According to rev-vdW-DF2, CoCp(CO)2 adsorbed on bare TiN(111), ending in Ti (coverage 1.08 per nm², intact) (remark: the same calculation in r2SCAN+rVV10 missed its lab check; partly dissociated, with a bond stretched by over 18%) has an adsorption energy E_ads (negative = exothermic) of -7.69 eV.
At the rev-vdW-DF2//r²SCAN+rVV10 level, the ligand transfer F* + TiCl4 → Cl* + TiFCl3, which hands Cl to a top Al atom (originally bonded to 6 F; already with 2 Cl in place of as many F) on (01-12) surface of α-AlF3 at its hexacoordinate site (1.92 nm² surface cell) (remark: not checked against measurements) shows a ΔE_ads before reaction (negative if bound) of -1.22 eV.
At the HSE06 hybrid DFT level, Si at the Al position paired with Cl at the O position in sapphire (aluminum(III) oxide) (charge -1, spin 1/2, about C1 symmetry, nucleus: Al with 5 O at 1.80 to 1.99 Å and 1 Cl at 2.13 Å, 4.49 Å from the atom with the most spin) (remark: the isotropic part lacks core polarization) shows an a_iso(²⁷Al) of 21.8 MHz and a ²⁷Al dipolar hyperfine coupling b (A_∥ = a_iso + 2b) of 1.39 MHz.
According to HSE06 hybrid DFT, Mg on Si's site next to Mg on Si's site in 4H-SiC (P63mc) (on the quasi-cubic site of Si and the quasi-cubic site of Si, net spin 2 μB at charge -2 and 1 μB at charge -3) (remark: the spin is unsure; the pair isn't bound at some charges) has a (−2/−3) thermodynamic transition level above the valence band edge of 1.43 eV and a (−2/−3) thermodynamic transition level below the conduction band edge of 1.71 eV.